Calculated properties

C54 RuAl$_{2}$ by SCAN (remark: doubtful: it includes the strain energy of another functional's geometry) -> energy of formation -0.85 eV per atom
Sc4GaC2Bi (space group P-6m2), neutral Sc vacancy (site 1 of 2), 32-atom cell by PBEsol -> density of states within about 0.4 eV of the Fermi level 0.512 states/eV per atom
Nb$_{4}$O$_{5}$(001) surface (space group P4$_{2}$/nmc, tetragonal), 9.6 Å thick film by r2SCAN+SOC -> work function 4.19 eV
dinickel silicide(111) surface (space group Fm-3m, cubic), 6.1 Å thick film by r2SCAN -> mean distance to the nearest neighbour 2.237 Å, distance between the film's outermost nuclei 4.140 Å, shortest distance between two atoms 2.217 Å
Ga7Te10 (space group R32) by HISS -> calculated widest gap near the Fermi level 1.872 eV, calculated gap between filled and empty levels 1.872 eV
Sc$_{2}$V$_{2}$O$_{7}$(010) surface (space group C2/m, monoclinic), 13.3 Å thick film by r2SCAN -> surface energy 1.43 J/m²
WSi$_{5}$C$_{6}$ (space group Pmm2, orthorhombic), neutral v$_\text{C}$ (site 2 of 4), supercell size: 48 atoms by PBEsol -> density of states within about 0.4 eV of the Fermi level 0.243 states/eV per atom
TaNbP2 (space group Pc) by r2SCAN -> volume 15.8 Å³ per atom
YCo$_{2}$Ga$_{2}$(100) surface (space group P4/nmm, tetragonal), 4.0 Å thick film by r2SCAN -> density of states within about 0.2 eV of the Fermi level 0.852 states/eV per atom
BaLa$_{2}$Co(11-20) surface (space group R-3m, rhombohedral), 4.0 Å thick film by vdW-DF2 -> density of states within about 0.2 eV of the Fermi level 1.375 states/eV per atom
CaP$_{2}$ (space group P2$_{1}$/m, monoclinic) by vdW-DF2 -> volume 22.0 Å³ per atom
AlB2-type manganese diboride, Mg$_\text{Mn}$, on 1 of 8 sublattice sites by rVV10 (remark: doubtful: it includes the strain energy of another functional's geometry) -> substitution energy 0.94 eV
Ba2Rh (space group P-3m1), neutral H interstitial, 36-atom cell by HSE06 -> density of states within about 0.4 eV of the Fermi level 0.529 states/eV per atom
Hf$_{4}$Ni$_{4}$BiSb$_{3}$ (space group Fmm2, orthorhombic) by PET-OMat-S (machine-learned potential) (remark: doubtful: it includes the strain energy of another functional's geometry) -> energy of formation -0.42 eV per atom
Ca2MnI6, S substituting for I in a sheet, 1 in 24 by PBEsol -> electron affinity 5.19 eV
manganese aluminum (space group P4/mmm, tetragonal), Au$_\text{Al}$, on 1 of 16 sublattice sites by r2SCAN -> density of states within about 0.4 eV of the Fermi level 0.514 states/eV per atom, spin polarisation near the Fermi level -41.43 %, net spin moment of the cell 42.61 μB, largest spin moment on one atom 2.838 μB
ordered Hg$_{0.5}$Zn$_{0.5}$S (space group Pna2$_{1}$, orthorhombic), Cl$_\text{S}$ (site 1 of 2), on 1 of 16 sublattice sites by HSE06 (remark: doubtful: it includes the strain energy of another functional's geometry) -> substitution energy 0.76 eV
Bi$_{3}$SeS$_{3}$ (space group P2$_{1}$/m, monoclinic) by HSEsol (remark: doubtful) -> density of states within about 0.4 eV of the Fermi level 0.193 states/eV per atom
eta-manganese(II) nitride(110) surface, 5.9 Å thick film by HSE06 (remark: not the ground state; doubtful: it includes the strain energy of another functional's geometry) -> surface energy 0.57 J/m²
Au$_{2}$Ag$_{8}$Zn(001) surface (space group C2/m, monoclinic), 12.3 Å thick film by PBEsol -> surface energy 1.25 J/m²
HfZrH$_{4}$S$_{4}$ (space group C2/m, monoclinic) by RPA@r2SCAN -> energy of formation -1.07 eV per atom
Mg2Si (space group Pnma), Cd substituting for Mg (13-fold site), 1 in 32 by vdW-DF2 -> density of states within about 0.4 eV of the Fermi level 0.226 states/eV per atom
Ba$_{6}$Zn$_{2}$HgIn$_{3}$ (space group Immm, orthorhombic) by MACE-MPA-0 (machine-learned potential) -> energy of formation -0.35 eV per atom
LaPdGa (space group P-6m2), Al substituting for Ga, 1 in 12 by r2SCAN+SOC -> density of states within about 0.4 eV of the Fermi level 0.714 states/eV per atom